First-principles data

According to r2SCAN, MnCr2S4 (C2/m) has a net spin moment of 0.00 μB per atom. Experiment gives MnCr2S4 (spinel, Fd-3m) a saturation moment per atom of 0.171 μB (canted Yafet-Kittel spin structure). According to r²SCAN+U, HgNi2TeO6 (R3, no. 146) has a net spin moment of 0.00 μB per atom. At the r²SCAN+U+rVV10 level, Cr3SeI4Cl3 (P3m1, no. 156) shows a net spin moment of 0.82 μB per atom. At the r²SCAN+U level, Ag2Cu3Cl8 (C2/m, no. 12) shows a net spin moment of 0.00 μB per atom. At the r2SCAN level, Ta4Fe5Zn (P4/mmm) shows a net spin moment of 0.00 μB per atom. At the r2SCAN level, Ti2Au3Al (P2/m, no. 10) shows a net spin moment of 0.00 μB per atom. At the r2SCAN level, Ta6MnRu5 (Immm, no. 71) shows a net spin moment of 0.00 μB per atom. According to r2SCAN, Co5Ni (Cmmm, no. 65) has a net spin moment of 1.66 μB per atom. According to r²SCAN+U, BiCuF6 (R-3, no. 148) has a net spin moment of 0.00 μB per atom. At the r2SCAN level, 8H perovskite NaBa4Ru3O12 shows a net spin moment of 0.00 μB per atom. According to r²SCAN+rVV10, Cs3Pb2US6 (C2/m, no. 12) has a net spin moment of 0.08 μB per atom. According to r²SCAN+rVV10, NiAuGa2Te4 (I-4) has a net spin moment of 0.00 μB per atom. According to r²SCAN+rVV10, C24H44Cu2O10 (P-1, no. 2) has a net spin moment of 0.00 μB per atom. According to r²SCAN+U, MnGaF5 (C2/c) has a net spin moment of 0.00 μB per atom. According to r²SCAN+rVV10, C6H12CuN2O8 (Fdd2, no. 43) has a net spin moment of 0.03 μB per atom. At the r2SCAN level, La8Rh2C (C2/m, no. 12) shows a net spin moment of 0.05 μB per atom. At the r²SCAN+U level, ZnCo3(P2O7)2 (P21/c) shows a net spin moment of 0.00 μB per atom. According to r²SCAN+U, Mg9Fe3Al8Si12O48 (P1, no. 1) has a net spin moment of 0.05 μB per atom. According to r2SCAN, Na3CrV2Se6 (C2/m) has a net spin moment of 0.58 μB per atom. According to r2SCAN, RbNp(PO4)2 (P-3, no. 147) has a net spin moment of 0.17 μB per atom. At the r2SCAN level, Fe2CoPd9 (P4/mmm, no. 123) shows a net spin moment of 1.00 μB per atom. At the r2SCAN level, V5Ni4Pd (P4/mmm, no. 123) shows a net spin moment of 0.00 μB per atom. At the r2SCAN level, La2MnO2Se2 (P-4m2, no. 115) shows a net spin moment of 0.00 μB per atom. According to r2SCAN, KFePd3O8 (Cm) has a net spin moment of 0.00 μB per atom.